Computed values

(100)-oriented ordered GaSb0.125As0.875 surface [F-43m, no. 216], outermost layer a half layer of Ga, subsurface SbAs3, from the bulk band edges | HSE | ionization energy: 4.84 eV
(0001)-oriented InGeSe3 surface [P-31m, no. 162], outermost layer 3 Se, subsurface Ge, from the bulk band edges | HSE | ionization energy: 6.23 eV
Rb3Cr(OH)6 [R-3c], (01-12) surface, ending in half a plane of Rb over H, from the bulk band edges | HSE | ionization energy: 4.22 eV
(001)-oriented AgP15 surface [P-1, no. 2], outermost layer P, subsurface 2 P, 2 P, P and P, from the bulk band edges | r²SCAN+rVV10 | ionization energy: 5.28 eV
Ag3PS4 [Pmn21], (010) surface, ending in 2 S over 2 Ag, from the bulk band edges | r²SCAN | ionization energy: 5.69 eV
(001)-oriented palladium diphosphide surface [C2/c, no. 15], outermost layer a half layer of Pd, subsurface P, from the bulk band edges | r²SCAN | ionization energy: 5.18 eV
Ag2HgGeTe4 [I-4], (112) surface, ending in Te over Ag2HgGe, from the bulk band edges | r²SCAN+rVV10 | ionization energy: 5.76 eV
(001)-oriented ordered CuIn0.75Al0.25Se2 surface [P1, no. 1], outermost layer Se, subsurface In and Se, from the bulk band edges | HSE | ionization energy: 5.64 eV
(10-11)-oriented RhAlO3 surface [P63/mmc, no. 194], outermost layer a half layer of Rh, subsurface 2 O, from the bulk band edges | HSE | ionization energy: 6.55 eV
(001)-oriented YPSe3S surface [P-1, no. 2], outermost layer Se, subsurface SeS, from the bulk band edges | r²SCAN+rVV10 | ionization energy: 6.10 eV
(010)-oriented double perovskite CrMn2SbO6 surface, outermost layer 2 O, subsurface MnO, from the bulk band edges | HSE | ionization energy: 6.25 eV
(0001)-oriented BaMg2P2O8 surface [R-3, no. 148], outermost layer a half layer of Ba, subsurface O, from the bulk band edges | r²SCAN | ionization energy: 5.35 eV